PBE+U run on AgPdVF₆ in #159 finished: ΔHf = -2.13 eV per atom
LAK run on Ta₂Cl in #12 (remark: doubtful: it includes the strain energy of another functional's geometry) finished: ΔHf = -0.11 eV per atom
SevenNet-0 (machine-learned potential) run on Zr₃Hg in #223 finished: ΔHf = -0.13 eV per atom
rev-vdW-DF2 run on NiWO₄ in #65, FM spin arrangement finished: ΔHf = -1.75 eV per atom; vs measured: NiWO4 (P2/c): formation enthalpy = -270.9 kcal/mol (298 K)
DFT (LDA) run on TiW₂NbCo₈ in #160 (remark: doubtful: it includes the strain energy of another functional's geometry) finished: ΔHf = -0.20 eV per atom
DFT-PBE run on FeNi₂O₄ in #227 (remark: doubtful: a missing or small moment may come from starting with too little spin, or none) finished: ΔHf = -0.87 eV per atom
DFT-PBE run on NbPtSe₂Te₂ in #10 finished: ΔHf = -0.36 eV per atom
DFT-PBEsol run on TiNbCN in #160 (remark: doubtful: it includes the strain energy of another functional's geometry) finished: ΔHf = -1.22 eV per atom